Co2Ni2Cu(10-10) (space group P-3m1, #164) (8.5 Å film) was studied in optPBE-vdW, where its work function equals 4.65 eV.
LaAuGaAl2(100) (space group Imm2, #44) (4.3 Å film) was studied in PBEsol, where its work function equals 4.16 eV.
Within HSE06, a (001) film of Au4Ag3In2 (about 8 Å thick (on the ordered crystal's own axes)) is found to have a work function of 4.27 eV.
IrCo3Ni2(11-20) (space group P3m1, #156) (6.4 Å film) was studied in PBEsol, where its work function equals 4.65 eV.